Simulation summary

PET-OMat-S (machine-learned potential) run on La2Pd4Ga3Al3 [P6/mmm] finished: formation energy = -0.81 eV/atom
PET-OMat-S (machine-learned potential) run on MoCrTe6 [Fm-3m] finished: formation energy = 0.44 eV/atom
DFT-LDA run on TaNbS5 [P2/m] (remark: doubtful: it includes the strain energy of another functional's geometry) finished: formation energy = -0.71 eV/atom
DFT-LDA run on cubic PbTiO3 [Pm-3m], started as Pmmm finished: formation energy = -2.57 eV/atom [experiment: PbTiO3 (distorted CaTiO3 type, P4mm): formation enthalpy -286.5 kcal/mol (298 K)]
optB88-vdW run on SrAlSiH [P3m1] finished: formation energy = -0.54 eV/atom
PET-OMat-S (machine-learned potential) run on Zn5S3Te2 [R3m] finished: formation energy = -0.61 eV/atom
AM05 run on InGaSTe [Fmmm] (remark: doubtful: it includes the strain energy of another functional's geometry) finished: formation energy = -0.20 eV/atom
SevenNet-l3i5 (machine-learned potential) run on Sn2GeSiO8 [Pm] finished: formation energy = -1.78 eV/atom
DFT (PBE) run on PbSi7C8 [P3m1] finished: formation energy = 0.07 eV/atom
DFT (r2SCAN) run on Ru8SiGe3 [P-6m2] (remark: doubtful: it includes the strain energy of another functional's geometry) finished: formation energy = 0.03 eV/atom
DFT (PBEsol) run on B1 lanthanum monoselenide finished: formation energy = -1.98 eV/atom [experiment: formation enthalpy -398.5 kJ/mol (298.15 K, derived from measured atomisation enthalpy, Knudsen effusion mass spectrometry)]
vdW-DF-C09 run on Ba2TiSnO6 [Fm-3m] finished: formation energy = -3.00 eV/atom
SevenNet-0 (machine-learned potential) run on TiGe3O8 [Pmmm] finished: formation energy = -2.00 eV/atom
DFT (PBEsol) run on gamma-CuTi-type ZrAg finished: formation energy = -0.15 eV/atom
optB88-vdW run on MgZnHF3 [Cmcm] finished: formation energy = -2.55 eV/atom
DFT (PBE) run on YIn2GaN4 [I4/mmm] (remark: doubtful: it includes the strain energy of another functional's geometry) finished: formation energy = -0.20 eV/atom